First-principles data

Within DFT (r2SCAN), Al2CePd5 (space group I4/mmm, tetragonal) is found to have an average Bader charge of Ce of 1.52 e, an average Bader charge of Pd of -1.07 e and an average Bader charge of Al of 1.92 e.
Within DFT (r2SCAN), Ag3Ti3S8 (space group R-3m) is found to have an average Bader charge of Ag of 0.54 e, an average Bader charge of Ti of 1.87 e and an average Bader charge of S of -0.90 e.
Within r2SCAN+rVV10, Bi2CaGa (space group P4/nmm, tetragonal) is found to have an average Bader charge of Ca of 1.37 e, an average Bader charge of Ga of -0.19 e and an average Bader charge of Bi of -0.59 e.
NiRu4Y5 (space group P4/mmm, tetragonal) was studied in DFT (r2SCAN), where its average Bader charge of Y equals 1.50 e, its average Bader charge of Ni equals -1.29 e and its average Bader charge of Ru equals -1.55 e.
Within DFT (r2SCAN), CdO (space group P3m1) is found to have an average Bader charge of Cd of 1.21 e and an average Bader charge of O of -1.21 e.
Within DFT (r2SCAN), BiO6RhTe (space group P-31c, trigonal) is found to have an average Bader charge of Bi of 2.13 e, an average Bader charge of Rh of 1.42 e, an average Bader charge of Te of 3.33 e and an average Bader charge of O of -1.15 e.
Ag3Ga3Mg (space group R-3, rhombohedral) was studied in DFT (r2SCAN), where its average Bader charge of Mg equals 1.57 e, its average Bader charge of Ag equals -0.63 e and its average Bader charge of Ga equals 0.10 e.
Within r2SCAN+U, Ag5Cu3HP4O16 (space group C2/c) is found to have an average Bader charge of Ag of 0.72 e, an average Bader charge of Cu of 1.31 e, an average Bader charge of H of 0.67 e, an average Bader charge of P of 3.86 e and an average Bader charge of O of -1.48 e.
Within DFT (r2SCAN), Ni3Zn2 (space group R-3m, rhombohedral) is found to have an average Bader charge of Ni of -0.16 e and an average Bader charge of Zn of 0.25 e.
Within r2SCAN+rVV10, AlC3NH8Cl2 (space group P-1, triclinic) is found to have an average Bader charge of N of -1.62 e, an average Bader charge of H of 0.03 e, an average Bader charge of Al of 2.46 e, an average Bader charge of C of 0.18 e and an average Bader charge of Cl of -0.82 e.
C24H24F6PS16 (space group P-1, triclinic) was studied in r2SCAN+rVV10, where its average Bader charge of C equals -0.18 e, its average Bader charge of H equals 0.06 e, its average Bader charge of P equals 3.99 e, its average Bader charge of S equals 0.24 e and its average Bader charge of F equals -0.83 e.
Al3U (space group Pm-3m, cubic) was studied in DFT (r2SCAN), where its average Bader charge of U equals 0.60 e and its average Bader charge of Al equals -0.20 e.
Sr3TiMoO7 (space group Imm2) was studied in r2SCAN+U, where its average Bader charge of Sr equals 1.61 e, its average Bader charge of Ti equals 2.36 e, its average Bader charge of Mo equals 2.32 e and its average Bader charge of O equals -1.36 e.
V2CoPt (space group P4/mmm) was studied in DFT (r2SCAN), where its average Bader charge of V equals 0.98 e, its average Bader charge of Co equals -0.34 e and its average Bader charge of Pt equals -1.61 e.
Al4Pt13Y6 (space group Im-3m, cubic) was studied in DFT (r2SCAN), where its average Bader charge of Y equals 1.83 e, its average Bader charge of Pt equals -1.45 e and its average Bader charge of Al equals 1.99 e.
CoMn2O6 (space group Cmce, orthorhombic) was studied in r2SCAN+U+rVV10, where its average Bader charge of Co equals 1.68 e, its average Bader charge of Mn equals 2.00 e and its average Bader charge of O equals -0.95 e.